Computed values

compound  symmetry  system  theory  remark  result
clean m-HfO2(-111)  -  C atom (in C4H9O; bonded to 3 H and C; one of 3 alike) of reacted tBuOH (split into C4H9O (on Hf) and H (on O)), θ = 0.76 nm⁻²  PBEsol ΔSCF on r²SCAN+rVV10 geometries  not checked against measurements; other products may be lower  core-level C 1s binding-energy shift (relative to C bonded to 3 H and C in gaseous tBuOH) -0.54 eV
GaMe3 adsorbed on hydroxylated monoclinic ZrO2(001), with 7.5 bridging OH per nm²  -  non-dissociative adsorption, θ = 0.93 nm⁻²  RPBE-D3//r²SCAN+rVV10  not checked against measurements  adsorption energy, defined as E(adsorbate/surface) − E(surface) − E(free adsorbate) -0.83 eV
excess Be atom dissolved in fluorosilicate glass (SiOF) at 7% F  -  ground-state site in each structural model, averaged over models  DD-PBE0 on r²SCAN geometries  not checked against measurements; the glass is a bond-switching model  trap level Et − Ev (2+/0) 5.81 eV
amorphous In-Ga-Zn oxide (In:Ga:Zn = 3:1:1)  -  In atom (bonded to 5 O and 1 H; to 6 O without the defect; 2.17 Å from the defect) at an O vacancy holding one H (charge +1; as H on metal; the missing O was bonded to 2 In, 1 Ga and 1 Zn; nearest metals Ga at 1.7 Å, In at 2.2 Å, In at 2.3 Å, Zn at 2.7 Å and Ga at 3.2 Å)  HSE06 on r²SCAN geometries  such values missed their lab check, which had only other elements; a learned potential made the glass; includes a lasting rearrangement of the glass  ¹¹⁵In nuclear quadrupole coupling constant (C_Q) 245 MHz
H-covered Si(001)-2×1, strained by −1.5% in its plane  -  neutral Te atom on Si's site, 2.29 nm² cell  rev-vdW-DF2//r²SCAN+rVV10  r2SCAN+rVV10 missed its lab check; includes a rearrangement of the surface  segregation energy from layer 9 to layer 3 (beneath a dimer row), negative if favorable -0.35 eV
single adatom of Rh on a one-layer-thick WS2 sheet  -  -  rev-vdW-DF2  the same calculation in r2SCAN+rVV10 missed its lab check on barriers  adatom migration barrier for hopping in the most favourable direction 0.811 eV
F_O in amorphous In-Ga-Zn-O (In:Ga:Zn = 4:1:1)  -  O site, originally CN = 3 with r(O–In) = 2.07, 2.10, 2.23 Å  HSE06 (relaxed in HSE06)  a learned potential made the glass; not checked against measurements; one site in one model; includes a lasting rearrangement of the glass  Fermi level, counted upwards from the conduction band minimum, at which the ion takes two electrons and parts into a neutral O vacancy and a distant ion (charge +1) 0.73 eV
a-Si:H with 10 at.% H (H12Si108 model)  -  reaction Si-Si + H2S → Si-SH + H-Si of one molecule with one Si-Si bond, representative site, bond length 2.41 Å, first shell of attacked Si: 4 Si, first shell of leaving Si: 4 Si at 90°, 107°, 118° to the bond  r²SCAN+rVV10  a learned potential made the glass  calculated HOMO–LUMO gap at Γ of the initial molecule-free cell 1.36 eV; calculated Eg(Γ) of the cell in the reactant complex 1.36 eV; calculated transition-state band gap at Γ 1.01 eV; calculated product-state energy gap of the cell at the Gamma point 1.37 eV
amorphous indium-gallium oxide (2:1 In:Ga)  -  O atom (bonded to 3 In and 1 Ga; 2.42 Å from the defect) at interstitial H (charge +1; as a hydroxyl; nearest metals In at 2.6 Å, Ga at 2.6 Å, In at 2.7 Å, In at 2.8 Å and In at 3.5 Å)  HSE06 on r²SCAN geometries  such values missed their lab check; a learned potential made the glass  ¹⁷O NMR quadrupolar coupling parameter C_Q 2.05 MHz
amorphous gallium-zinc oxide (1:1 Ga:Zn)  -  O atom (bonded to 2 Ga and 2 Zn; 3.72 Å from the defect) at interstitial H (charge +1; as a hydroxyl; nearest metals Ga at 2.4 Å, Zn at 2.4 Å, Ga at 3.0 Å, Zn at 3.1 Å and Zn at 3.5 Å)  r2SCAN  such values missed their lab check; a learned potential made the glass; the sign means little, as η is near 1  ¹⁷O NMR quadrupolar coupling parameter C_Q -3.34 MHz; electric field gradient asymmetry parameter 0.90
dissociation of adsorbed Si2H6 into 2 SiH3* on Ni/Si-terminated NiSi(111) precovered with 1.7 CH2CHCH2 nm⁻²  -  surface cell area 1.16 nm²  optB88-vdW//rev-vdW-DF2  the same calculation in rev-vdW-DF2 missed its lab check on clean surfaces' barriers; an adsorbed state may be short-lived; it may split as it lands; the saddle has no imaginary mode on a rigid slab; the surface itself rearranges; an earlier saddle may be higher  activation energy from the adsorbed reactant 0.22 eV
4H-SiC  P63mc  Ti on Si's site next to interstitial H, on the quasi-cubic site of Si, net spin 1 μB at charge 0 and 0 μB at charge -1, in a metastable form at charge 0  HSE06  one charge is never the lowest (negative U); such values missed their lab check  ΔE_rel at q = 0, initial geometry q = -1 0.37 eV; Huang–Rhys factor in charge state 0, starting from the geometry of charge state -1 7.1; effective phonon energy ħΩ in charge state 0, along the 0/-1 configuration coordinate 45 meV; ΔE_rel at q = -1, initial geometry q = 0 0.50 eV; Huang–Rhys factor in charge state -1, starting from the geometry of charge state 0 8.6; effective phonon energy ħΩ in charge state -1, along the 0/-1 configuration coordinate 52 meV
vapor-phase conversion of RuHF4 and SiH4 into RuH2F3 and SiH3F by exchange of ligands  -  -  CCSD(T)//ωB97X-D3(BJ)  not checked against measurements; a species has a lower, rearranged form; a species is a high-lying doublet, not what would really form  enthalpy change from reactants to products at 298 K -36.0 kJ mol⁻¹
SiH3CH3/PtSi(011) (b < a < c setting, Si-terminated) with 15.8 Si/nm² preadsorbed  -  surface cell area 1.58 nm²  optB88-vdW//rev-vdW-DF2  the same calculation in rev-vdW-DF2 missed its lab check on clean surfaces; the search may have missed a lower arrangement of the layer  energy of adsorption (negative = exothermic) -0.42 eV; weakening of adsorption relative to the clean surface (positive if weaker) -0.04 eV
2H-aluminum nitride  -  vacancy-Be pair (Vac_N–Be_Al), charge -1, spin 1/2, about Cs symmetry, nucleus: Al with 4 N at 1.86 to 1.91 Å, 5.86 Å from the atom with the most spin, mean of 2 alike  PBEsol on HSE06 geometries  the sign means little, as η is near 1  ²⁷Al CQ 2.70 MHz
clean (0001) surface of titanium  -  C atom (in C2H6N; bonded to 3 H and N, and to 2 Ti of the surface) of reacted SiMe2(NMe2)2 (split into C4H10NSi (on Ti), 2 × H (on Ti) and C2H6N (on Ti)), θ = 0.84 nm⁻²  r²SCAN on r²SCAN+rVV10 geometries  other products may be lower  Bader effective charge of carbon in the ground state 0.27 e; Bader charge on C in the core-hole state, including the charge of the hole -0.81 e; ΔN_Bader of the adsorbate (core-hole state minus ground state, overestimates charge transfer) 0.77
Ni  Fm-3m  open step along [11-2] on the (111) surface, unreconstructed, one layer high, from the vicinal (243) surface with terraces 7.3 Å wide, for the Ni atom with 8 neighbours within 2.94 Å  PBEsol  -  displacement Δz from the ideal bulk site along the outward normal of the vicinal surface -0.08 Å; average bond length change relative to bulk -1.3 %; centre of the occupied d band (εd − EF) -1.78 eV; on-site magnetic moment m 0.72 μ_B
amorphous InGaZnO4 of low density (5.24 g/cm³)  -  Ga atom (bonded to 5 O; to 4 O without the defect; 3.21 Å from the defect) at an O vacancy (charge +2; the missing O was bonded to 1 In and 2 Ga; nearest metals Ga at 2.0 Å, In at 2.6 Å, Zn at 2.8 Å, Ga at 2.8 Å and Ga at 3.2 Å)  LAK on r²SCAN geometries  such values missed their lab check; a learned potential made the glass; includes a lasting rearrangement of the glass  ⁷¹Ga C_Q -13.9 MHz
OH-terminated anatase TiO2(001) (4.7 terminal OH nm⁻²)  -  surface Ti atom (bonded to 5 O, and to O of the adsorbate; 1.4 Å below the adsorbate-free surface's top heavy atom) beside the adsorbed product of the step O-TiF3* + H2O → O-TiF2(OH)* + HF (earlier: TiF4 binds at O-H and loses F as HF), θ = 0.78 nm⁻²  PBEsol ΔSCF on r²SCAN+rVV10 geometries  its lab check passed, but had no case like this; the real surface's full reconstruction is left out; the product may have lower forms; less sure for a transition metal in a compound  Ti 2p3/2 binding energy shift relative to the substrate peak -0.05 eV
intermediate in the aqueous cleavage of the Si-H bond of Si-H on the dimer of a nine-atom cage cut from Si(100) and capped with H (a cluster model of silicon) by OH⁻ with N(CH3)4⁺  -  3 further explicit waters, etchant at 1 mol/L, its parts already together, associative path; at this point: adduct  B3LYP-D4/C-PCM  -  internuclear distance of the scissile Si–H bond to the leaving group 1.496 Å; Si-O bond length (entering group) 1.853 Å; ∠(new bond, bond to LG) 91 °
amorphous gallium-zinc oxide (2:1 Ga:Zn)  -  O atom (bonded to 2 Ga; 1.63 Å from the defect) at interstitial H (charge -1; as a hydroxyl; nearest metals Zn at 2.3 Å, Ga at 2.4 Å, Ga at 2.5 Å, Zn at 2.6 Å and Ga at 3.3 Å)  HSE06 on r²SCAN geometries  such values missed their lab check; a learned potential made the glass; it may ionize in a larger cell; metals trap two of the electrons  ¹⁷O NMR quadrupolar coupling parameter C_Q -4.46 MHz
Sn_2/θ-TaN(0001) with 1 ML NH occupying the next N sites  -  lowest total energy among the structures sampled, no cluster-surface reaction  r²SCAN+rVV10  this method missed its lab check; the program warned about an electronic state; the slab's magnetism may be an artefact; an idealized termination  energy gain per atom on clustering of isolated adatoms (positive if clustering is favorable) -0.51 eV; detachment energy of one atom to an isolated adatom -1.01 eV; mean adsorption energy per atom relative to free atoms (positive = exothermic) 2.33 eV
[Mn(H2O)6]³⁺(aq) + C2H4O7P2⁴⁻(aq) ⇌ [Mn(C2H5O7P2)(OH)(H2O)3]⁻(aq) + 2 H2O  -  ligand, in any protonation state: 1-hydroxyethane-1,1-diphosphonate  PBE0-D3(BJ)/SMD//B3LYP-D4 with 12 explicit outer waters  the same calculation in ωB97M-V/SMD missed its lab check; the method's mean absolute error on like measurements is 3.3 log units  log10 K_assoc at T = 25 °C 29.1
amorphous indium-zinc oxide (1:3 In:Zn)  -  O atom (bonded to 2 In and 2 Zn; 2.58 Å from the defect) at an O vacancy holding one H (charge -1; as H on metal; the missing O was bonded to 2 In and 2 Zn; nearest metals Zn at 1.9 Å, In at 1.9 Å, Zn at 2.1 Å, In at 2.4 Å and Zn at 2.7 Å)  r2SCAN  such values missed their lab check; a learned potential made the glass; it may ionize in a larger cell; metals trap two of the electrons, and in HSE06 such forms are almost never as stable as charge +1  ¹⁷O NMR quadrupolar coupling parameter C_Q 3.61 MHz; electric field gradient asymmetry parameter 0.66